Simulation summary

Crystal; Case; Method; Remark; Result
surface reaction Al(CH3CH(CH2)CH3)(acac)(ads) → Al(CH3CH(CH2)CH3)(ads) + acac(ads) on IrAl(110) with Al/Ir termination; acac: acetylacetonate; harmonic transition-state theory on r²SCAN+rVV10//rev-vdW-DF2; "the same calculation in rev-vdW-DF2 missed its lab check on barriers; the saddle has no imaginary mode on a rigid slab; the surface itself rearranges"; "log10(kf/s⁻¹) at 200 °C -3.6; log10(kf/s⁻¹) at 300 °C -0.6; log10(kf/s⁻¹) at 400 °C 1.4; log10 of the reverse rate constant in s⁻¹ at 300 °C, per site at unit coverages 6.2"
fragmentation of cyclo[C(CH2CH3)(SiCl3)CHCHCHCH] into EtCp and SiCl3 (all species adsorbed) on the (100) plane of delta-phase Ni2Si (Ni termination, axes ordered b < a < c); -; harmonic transition-state theory on RPBE//rev-vdW-DF2; only an estimate, as no saddle converged; "log10(kf/s⁻¹) at 200 °C 1.8; log10(kf/s⁻¹) at 300 °C 4.0; log10(kf/s⁻¹) at 400 °C 5.6; log10 of the reverse rate constant in s⁻¹ at 300 °C, per site at unit coverages -6.1; log10 of the reactive sticking probability at 300 °C -12.3"
decomposition of chemisorbed or physisorbed SiHF to surface-bound SiF and H on Ni/Si-terminated NiSi(111); -; harmonic transition-state theory on optB88-vdW//rev-vdW-DF2; "the same calculation in rev-vdW-DF2 missed its lab check on barriers; the surface itself rearranges"; "log10(kf/s⁻¹) at 200 °C 7.4; log10(kf/s⁻¹) at 300 °C 8.3; log10(kf/s⁻¹) at 400 °C 9.0; log10 of the reverse rate constant in s⁻¹ at 300 °C, per site at unit coverages 2.7"
reaction Al(hfac)(CH3)* → Al(hfac)* + CH3* on Rh(211); hfac: hexafluoroacetylacetonate; harmonic transition-state theory on r²SCAN+rVV10//rev-vdW-DF2; "the same calculation in rev-vdW-DF2 missed its lab check on barriers; the slab's lower magnetic state isn't used"; "log10(kf/s⁻¹) at 200 °C 12.4; log10(kf/s⁻¹) at 300 °C 12.5; log10(kf/s⁻¹) at 400 °C 12.5; log10 of the reverse rate constant in s⁻¹ at 300 °C, per site at unit coverages 8.5"
scission of SiH2CH2CHCH2* into SiHCH2CHCH2* and H* on Si-terminated MnP-type RhSi(011) (cell axes ordered b < a < c); -; harmonic transition-state theory on optB88-vdW//rev-vdW-DF2; "the same calculation in rev-vdW-DF2 missed its lab check on barriers; no saddle was found on the path"; "log10(kf/s⁻¹) at 200 °C 9.2; log10(kf/s⁻¹) at 300 °C 10.1; log10(kf/s⁻¹) at 400 °C 10.7; log10 of the reverse rate constant in s⁻¹ at 300 °C, per site at unit coverages 7.7"
conversion of adsorbed (CH3)3CN and adsorbed oxygen into adsorbed CH3C(CH2)(CH3)N and adsorbed OH on Mo(110); -; harmonic transition-state theory on rev-vdW-DF2; this method missed its lab check on barriers; "log10 of the forward reaction rate per site in s⁻¹ at unit coverages and 200 °C -3.4; log10 of the forward reaction rate per site in s⁻¹ at unit coverages and 300 °C -0.7; log10 of the forward reaction rate per site in s⁻¹ at unit coverages and 400 °C 1.2; log10 of the reverse rate constant in s⁻¹ at 300 °C, per site at unit coverages 7.2"
the reaction CH2C(O)CHCC* → CH2CCHCC* + O* on Sc/Si-terminated ScSi(010) (axes c < a < b); -; harmonic transition-state theory on RPBE//rev-vdW-DF2; -; "log10(kf/s⁻¹) at 200 °C -2.7; log10(kf/s⁻¹) at 300 °C 0.1; log10(kf/s⁻¹) at 400 °C 2.1"
the reaction Ru(dmpd)2* + H* → Ru(dmpd)* + Hdmpd* on Ru(0001) precovered with 5.0 H per nm²; 1.59 nm² cell, Hdmpd: 2,4-dimethyl-1,3-pentadiene, dmpd: 2,4-dimethylpentadienyl; harmonic transition-state theory on RPBE//rev-vdW-DF2; "the search may have missed a lower arrangement of the layer; the barrier may be too low, as DFT didn't follow the whole path; DFT didn't follow the whole path; may be too fast, as any rise to the separated fragments isn't counted"; "log10 of the forward reaction rate per site in s⁻¹ at unit coverages and 200 °C -1.6; log10 of the forward reaction rate per site in s⁻¹ at unit coverages and 300 °C 1.1; log10 of the forward reaction rate per site in s⁻¹ at unit coverages and 400 °C 2.9"
decomposition of surface-bound CH3CH to surface-bound CH3C and hydrogen adatom on Co(0001); -; harmonic transition-state theory on r²SCAN+rVV10//rev-vdW-DF2; the same calculation in rev-vdW-DF2 missed its lab check on barriers; "log10(kf/s⁻¹) at 200 °C 11.4; log10(kf/s⁻¹) at 300 °C 11.7; log10(kf/s⁻¹) at 400 °C 11.9; log10 of the reverse rate constant in s⁻¹ at 300 °C, per site at unit coverages 6.6"
the reaction Ti(CH3CH(CH3)O)3* → Ti(CH3CH(CH3)O)2* + CH3CH(CH3)O* on Si-terminated C49-TiSi2(021) (axes a < c < b); -; harmonic transition-state theory on r²SCAN+rVV10//rev-vdW-DF2; the same calculation in rev-vdW-DF2 missed its lab check on barriers; "log10(kf/s⁻¹) at 200 °C 7.3; log10(kf/s⁻¹) at 300 °C 8.2; log10(kf/s⁻¹) at 400 °C 8.9"
reaction SiClN(CH3)2* → N(CH3)2* + SiCl* on Si-terminated IrSi(011) (axes b < a < c); -; harmonic transition-state theory on optB88-vdW//rev-vdW-DF2; the same calculation in rev-vdW-DF2 missed its lab check on barriers; "log10(kf/s⁻¹) at 200 °C 5.5; log10(kf/s⁻¹) at 300 °C 7.0; log10(kf/s⁻¹) at 400 °C 8.0; log10 of the reverse rate constant in s⁻¹ at 300 °C, per site at unit coverages 10.9"
Ta(NH2)Cl4* dissociation into TaCl4* + NH2* on the nitrogen-terminated (10-11) surface of ε-TaN; -; harmonic transition-state theory on r²SCAN+rVV10//rev-vdW-DF2; "the same calculation in rev-vdW-DF2 missed its lab check on barriers; a bond is so stretched that an adsorbate may be little more than its pieces"; "log10(kf/s⁻¹) at 200 °C 9.9; log10(kf/s⁻¹) at 300 °C 10.5; log10(kf/s⁻¹) at 400 °C 10.9"
the reaction Al(Me-amd)I* → AlI* + Me-amd* on Al/Rh-terminated RhAl(110); Me-amd: N,N'-dimethylacetamidinate; harmonic transition-state theory on optB88-vdW//rev-vdW-DF2; "the same calculation in rev-vdW-DF2 missed its lab check on barriers; a pose with a barely broken bond is lower; DFT didn't follow the whole path"; "log10(kf/s⁻¹) at 200 °C 3.8; log10(kf/s⁻¹) at 300 °C 4.9; log10(kf/s⁻¹) at 400 °C 5.7"
decomposition of adsorbed Al(acac)Cl2 to adsorbed Al(acac)Cl plus one Cl adatom on the Al/Sc termination of Al3Sc(111); acac: acetylacetonate; harmonic transition-state theory on optB88-vdW//rev-vdW-DF2; the same calculation in rev-vdW-DF2 missed its lab check on barriers; "log10(kf/s⁻¹) at 200 °C 9.2; log10(kf/s⁻¹) at 300 °C 9.9; log10(kf/s⁻¹) at 400 °C 10.4; log10 of the reverse rate constant in s⁻¹ at 300 °C, per site at unit coverages 11.5; log10 of the reactive sticking probability at 300 °C 0.0"
reaction iPr-amd* → CH3CH(CH3)NC(CH3)NC(CH3)CH3* + H* on Cu(111); iPr-amd: N,N'-diisopropylacetamidinate; harmonic transition-state theory on r²SCAN+rVV10//rev-vdW-DF2; the same calculation in rev-vdW-DF2 missed its lab check on barriers; "log10(kf/s⁻¹) at 200 °C 3.3; log10(kf/s⁻¹) at 300 °C 5.0; log10(kf/s⁻¹) at 400 °C 6.2; log10 of the reverse rate constant in s⁻¹ at 300 °C, per site at unit coverages 8.3"
decomposition of surface-bound CHCHCHCHC(CH)O to surface-bound CHCHCHCHC(C)O and hydrogen adatom on Ir(211); -; harmonic transition-state theory on rev-vdW-DF2; this method missed its lab check on barriers; "log10(kf/s⁻¹) at 200 °C 3.8; log10(kf/s⁻¹) at 300 °C 5.5; log10(kf/s⁻¹) at 400 °C 6.7; log10 of the reverse rate constant in s⁻¹ at 300 °C, per site at unit coverages 2.2"
bond cleavage in MoO(NH)Cl2* yielding Mo(NH)Cl2* and O* on the Mo/N-terminated (001) facet of β-phase Mo2N; -; harmonic transition-state theory on rev-vdW-DF2; "this method missed its lab check on barriers; the program warned about an electronic state"; "log10(kf/s⁻¹) at 200 °C -4.9; log10(kf/s⁻¹) at 300 °C -1.6; log10(kf/s⁻¹) at 400 °C 0.7; log10 of the reverse rate constant in s⁻¹ at 300 °C, per site at unit coverages 5.8"
the reaction Cu(acac)2* → Cu(CH3C(O)CHC(CH2)O)(acac)* + H* on Al-terminated θ-CuAl2(001) precovered with 5.5 C2H5 per nm²; 1.83 nm² cell, acac: acetylacetonate; harmonic transition-state theory on optB88-vdW//rev-vdW-DF2; "the same calculation in rev-vdW-DF2 missed its lab check on clean surfaces' barriers; the surface itself rearranges; it may split as it lands; the layer rearranges into a higher form than its reference, and a lower one may exist; may be too fast, as any rise to the separated fragments isn't counted"; "log10(kf/s⁻¹) at 200 °C -1.1; log10(kf/s⁻¹) at 300 °C 0.6; log10(kf/s⁻¹) at 400 °C 1.8"
the reaction Ti(N(CH3)2)3(Cp)* → Ti(N(CH3)2)2(Cp)* + N(CH3)2* on Al-terminated Al3Ti(110); -; harmonic transition-state theory on r²SCAN+rVV10//rev-vdW-DF2; "the same calculation in rev-vdW-DF2 missed its lab check on barriers; may include the slab's own magnetism"; "log10(kf/s⁻¹) at 200 °C 7.7; log10(kf/s⁻¹) at 300 °C 8.4; log10(kf/s⁻¹) at 400 °C 8.9; log10 of the reverse rate constant in s⁻¹ at 300 °C, per site at unit coverages -4.7; log10 of the reactive sticking probability at 300 °C -2.1"
SiHOC(CH3)(CHC(CH3)(O))* → acac* + SiH* on the Si-terminated CoSi2(111) surface; acac: acetylacetonate; harmonic transition-state theory on r²SCAN+rVV10//rev-vdW-DF2; "the same calculation in rev-vdW-DF2 missed its lab check on barriers; the barrier may be too low, as DFT didn't follow the whole path"; "log10(kf/s⁻¹) at 200 °C -0.4; log10(kf/s⁻¹) at 300 °C 2.0; log10(kf/s⁻¹) at 400 °C 3.7; log10 of the reverse rate constant in s⁻¹ at 300 °C, per site at unit coverages 2.6"
the reaction NiCp(NO)* + H* → Ni(NO)* + CpH* on Al/Ni-terminated NiAl(110); -; harmonic transition-state theory on rev-vdW-DF2; "this method missed its lab check on barriers; the saddle is only one stage's, and another may be higher; DFT didn't follow the whole path"; "log10 of the forward reaction rate per site in s⁻¹ at unit coverages and 200 °C -8.3; log10 of the forward reaction rate per site in s⁻¹ at unit coverages and 300 °C -4.4; log10 of the forward reaction rate per site in s⁻¹ at unit coverages and 400 °C -1.6; log10 of the reverse rate constant in s⁻¹ at 300 °C, per site at unit coverages 7.9"
reaction AlH2(CH3CH(CH3)O)* → AlH(CH3CH(CH3)O)* + H* on Al-terminated γ-TiAl(110); -; harmonic transition-state theory on r²SCAN+rVV10//rev-vdW-DF2; "the same calculation in rev-vdW-DF2 missed its lab check on barriers; the saddle has no imaginary mode on a rigid slab; the slab's lower magnetic state isn't used"; "log10(kf/s⁻¹) at 200 °C 12.5; log10(kf/s⁻¹) at 300 °C 12.5; log10(kf/s⁻¹) at 400 °C 12.5; log10 of the reverse rate constant in s⁻¹ at 300 °C, per site at unit coverages 7.9; log10 of the reactive sticking probability at 300 °C 0.0"
the reaction WO2F* → WO2* + F* on Si-terminated tetragonal WSi2(112); -; harmonic transition-state theory on r²SCAN+rVV10//rev-vdW-DF2; the same calculation in rev-vdW-DF2 missed its lab check on barriers; "log10(kf/s⁻¹) at 200 °C 5.7; log10(kf/s⁻¹) at 300 °C 6.9; log10(kf/s⁻¹) at 400 °C 7.7"
*Al(CH3CH(CH2)CH3)3I + *TaI4 → *Al(CH3CH(CH2)CH3)2I + *Ta(CH3CH(CH2)CH3)I4 over Al3Ta(110) (Al-terminated); -; harmonic transition-state theory on optB88-vdW//rev-vdW-DF2; "the same calculation in rev-vdW-DF2 missed its lab check on barriers; a lower path, on which other bonds change too, may exist; further bonds break past the saddle"; "log10 of the forward reaction rate per site in s⁻¹ at unit coverages and 200 °C -12.3; log10 of the forward reaction rate per site in s⁻¹ at unit coverages and 300 °C -8.1; log10 of the forward reaction rate per site in s⁻¹ at unit coverages and 400 °C -5.0; log10 of the reverse rate constant in s⁻¹ at 300 °C, per site at unit coverages 0.4"
the reaction Zr(Cp)* → Zr* + (Cp)* on Si-terminated ZrSi2(021) (axes c < a < b); -; harmonic transition-state theory on rev-vdW-DF2; "this method missed its lab check on barriers; the saddle has no imaginary mode on a rigid slab; the surface itself rearranges; DFT didn't follow the whole path"; "log10(kf/s⁻¹) at 200 °C -19.2; log10(kf/s⁻¹) at 300 °C -13.7; log10(kf/s⁻¹) at 400 °C -9.9; log10 of the reverse rate constant in s⁻¹ at 300 °C, per site at unit coverages 2.8"